Computed values

trigonal In$_2$V$_3$TiC$_2$ (#156) / r²SCAN / average DOS within approximately ±0.4 eV of the Fermi level 0.607 states/eV per atom
monoclinic Ga$_6$Ag$_5$Mg (#12), neutral magnesium-on-gallium antisite defect (site 2 of 2), 36-atom cell, from the pure elements / r²SCAN / ΔE$_f$ -0.4 eV
tetragonal CrHf$_2$N$_3$(001) slab (#139), 6.6 Å film / r²SCAN / E$_{surf}$ 1.2 J m⁻²
Zr4S2Se5Te (P3m1), Cl substituting for Te, 1 in 4 / vdW-DF3-opt1 / average DOS within approximately ±0.4 eV of the Fermi level 0.253 states/eV per atom